[detailed balance with unit sticking on r²SCAN+rVV10//rev-vdW-DF2] Ni(EtCp)2 adsorbed on Si-terminated NiSi2(111) (remark: the same calculation in rev-vdW-DF2 missed its lab check on binding energies): log10(kd/s⁻¹) for desorption at 200 °C = 5.4, log10(kd/s⁻¹) for desorption at 300 °C = 8.0, log10(kd/s⁻¹) for desorption at 400 °C = 9.7